vdW-DF-cx run on Hg₂Cd intermetallic [R3m] finished: energy of formation = 0.02 eV/atom
r2SCAN+U run on gallium titanium niobium oxide GaTi₁₄NbO₃₂ [I4̄m2], spin-paired calculation finished: energy of formation = -3.21 eV/atom
r2SCAN+U+rVV10 run on nickel molybdenum fluoride NiMo₃F₂₀ [P1̄] finished: energy of formation = -2.47 eV/atom
r2SCAN+rVV10 run on Cs₆Ta₅NbBrF₃₅ [P1] finished: energy of formation = -3.47 eV/atom
r2SCAN run on Ti₃Rh₂Au₂ intermetallic [I4/mmm] finished: energy of formation = -0.62 eV/atom
r2SCAN+rVV10 run on strontium beryllium phosphide SrBe₂P₂ [I4/mmm] finished: energy of formation = -0.85 eV/atom
HSE06 run on Ag₆Al₅Si₆BO₂₄ [P2] finished: energy of formation = -2.34 eV/atom
r2SCAN run on NiGaSn intermetallic [Cmce] finished: energy of formation = -0.15 eV/atom